Calculations on In<sub>7</sub>As<sub>4</sub>Sb<sub>3</sub> (R3m) with r2SCAN meta-GGA (remark: metallic, and in good metals electrons carry most of the heat; the lattice part leaves out scattering by electrons, so may be too high) yield a lowest q = 0 optical phonon frequency ν<sub>opt</sub> (minus sign if imaginary) of 22.28 cm-1, an isotropic average of the lattice thermal conductivity tensor at 300 K of 10.17 W/(m·K), a basal-plane (⊥ c) lattice thermal conductivity at T = 300 K of 10.89 W/(m·K) and a lattice thermal conductivity (κ<sub>xx</sub> + κ<sub>yy</sub> + κ<sub>zz</sub>)/3 at 300 K with one isotope per element of 10.21 W/(m·K).
With MACE-MPA-0 (machine-learned potential), we obtain for YbMn2Sb2 (P-3m1) a lowest q = 0 optical phonon frequency ν<sub>opt</sub> (minus sign if imaginary) of 59.26 cm-1.